- christelite (Cu₂Zn₃(SO₄)₂(OH)₆·4H₂O): r²SCAN 45 component of the elastic stiffness tensor in Voigt notation 5.7 GPa, 46 component of the elastic stiffness tensor in Voigt notation -2.2 GPa, 56 component of the elastic stiffness tensor in Voigt notation -3.5 GPa
- Pd₉AlSn₂ (space group P4/mmm): r²SCAN mean Bader charge on palladium atoms -0.39 e, mean Bader charge on aluminum atoms 1.72 e, mean Bader charge on tin atoms 0.88 e
- C₁₂H₂₁NO₄ (space group P1): r2SCAN+rVV10 24 component of the elastic stiffness tensor in Voigt notation -0.5 GPa, 25 component of the elastic stiffness tensor in Voigt notation 1.3 GPa, 26 component of the elastic stiffness tensor in Voigt notation 3.4 GPa, 34 component of the elastic stiffness tensor in Voigt notation -1.7 GPa, 35 component of the elastic stiffness tensor in Voigt notation 5.4 GPa, 36 component of the elastic stiffness tensor in Voigt notation 2.0 GPa
- Fe₃Ni₁₂Ge (space group P4/mmm): r²SCAN mean Bader charge on iron atoms 0.53 e, mean Bader charge on nickel atoms -0.15 e, mean Bader charge on germanium atoms 0.17 e
- Y₂Pd₄AlSi₃ (space group P4̄m2): r²SCAN Y 4d projected DOS at the Fermi level (states/eV per Y atom) 0.75, Pd 4d projected DOS at the Fermi level (states/eV per Pd atom) 0.27, Al 3p projected DOS at the Fermi level (states/eV per Al atom) 0.38, Si 3p projected DOS at the Fermi level (states/eV per Si atom) 0.43
- Cr₃Co₁₃ (space group Amm2): r²SCAN net magnetic moment μ 1.21 μB/atom
- FeNi₁₂Al₃ (space group P4/mmm): r²SCAN Fe 3d projected DOS at the Fermi level (states/eV per Fe atom) 0.23, Ni 3d projected DOS at the Fermi level (states/eV per Ni atom) 0.51, Al 3p projected DOS at the Fermi level (states/eV per Al atom) 0.14
- PbNi(SeO₄)₂ (space group R3̄): r2SCAN+U me* in the ab plane 0.59 mₑ, electron effective mass along the c axis 1.1 mₑ
- CsKMg₂Bi₂ (space group P4mm): r2SCAN+rVV10 number of electrons in occupied 6p states per Bi atom 4.8, occupied Bi 6p band center relative to the valence band maximum -1.51 eV
- PdPt₂As (space group Cmcm): r²SCAN mean Bader basin volume V_Bader of Pd 15.9 Å³, mean Bader basin volume V_Bader of Pt 17.7 Å³, mean Bader basin volume V_Bader of As 12.9 Å³
- Mg₈IrSn₂ (space group Immm): r²SCAN interband contribution to ε2 at 0.5 eV 41, interband contribution to ε2 at 0.75 eV 19, interband contribution to ε2 at 1 eV 16, interband contribution to ε2 at 1.25 eV 20, interband contribution to ε2 at 1.5 eV 29, interband contribution to ε2 at 2 eV 34
- CeThIr₂P₂ (space group P3̄m1): r²SCAN Ce 5d projected DOS at the Fermi level (states/eV per Ce atom) 0.37, Ce 4f projected DOS at the Fermi level (states/eV per Ce atom) 1.86, Th 6d projected DOS at the Fermi level (states/eV per Th atom) 0.43, Th 5f projected DOS at the Fermi level (states/eV per Th atom) 0.16, Ir 5d projected DOS at the Fermi level (states/eV per Ir atom) 0.20, P 3p projected DOS at the Fermi level (states/eV per P atom) 0.13
- TiPd₃Pt₆ (space group P2₁/m): r²SCAN E_f -0.39 eV atom⁻¹
- Ag₃Mg₄F₁₂ (space group Im3̄): r²SCAN interband contribution to ε2 at 3 eV 1.1, interband contribution to ε2 at 5 eV 0.16
- Y₄AlSiO₈N (space group P2₁/c): r2SCAN with spin–orbit coupling spin splitting of the valence band 0.00 meV, k-linear spin-splitting coefficient of the valence band 0.00 eV Å, conduction-electron spin splitting 0.00 meV, SOC-induced spin-splitting parameter α (conduction band) 0.00 eV Å
- Mg₂NiSn₂ (space group C2/m): r²SCAN average interband ε₂ between 800 and 2500 nm 28
- LaAgSn2Se4 (space group P2/m): r2SCAN+rVV10 m*h,b 0.28 mₑ, effective mass of holes at 16° to the ab-plane normal 0.30 mₑ, valence-band hole effective mass at an angle of 16° to a 0.68 mₑ
- Tl₃Cu₂Br₂Cl₅ (space group I4/mmm): r2SCAN+U+rVV10 barycentre of the filled part of the Br 4p band referenced to the Fermi energy -1.86 eV, number of electrons in occupied 3p states per Cl atom 5.5, barycentre of the filled part of the Cl 3p band referenced to the Fermi energy -2.55 eV
- Y₂Cu₄AlGe₃ (space group P4̄m2): r²SCAN E_f -0.55 eV atom⁻¹
- Li₂Ca₂IrO₆ (space group C2/m): r²SCAN m*h,b 9.6 mₑ, hole band mass in a direction inclined at 3° to [001] 10 mₑ, hole effective mass at 3° from the normal to the bc plane 22 mₑ
- CaCo2Ga5 (space group Immm): r²SCAN CIE 1976 lightness 76, a* value 2, yellowness (b*) 7, CIELAB chroma C* 7
- Ca₄Mn₃AlO₁₀ (space group Pm): r2SCAN+U conduction-band density-of-states effective mass 0.39 mₑ, effective density of states for electrons at T = 300 K 6.1e+18 cm^-3, gap to the next-higher conduction band in the same spin channel 0.46 eV, energy separation to the opposite-spin conduction band minimum 0.22 eV, hole effective mass mp* 2.0 mₑ, hole DOS effective mass 1.8 mₑ
- RbHgPd2F8 (space group P-1): r²SCAN Vzz(Rb) 3.40 ×10²¹ V/m², asymmetry parameter η of the Rb EFG tensor 0.67, magnitude of the Rb quadrupole coupling constant 11.0 MHz, highest Rb NQR frequency 5.89 MHz
- Hf2Ti2Nb3 (space group R-3m): r²SCAN mean Bader basin volume V_Bader of Hf 18.8 Å³, mean Bader basin volume V_Bader of Ti 13.9 Å³, mean Bader basin volume V_Bader of Nb 22.8 Å³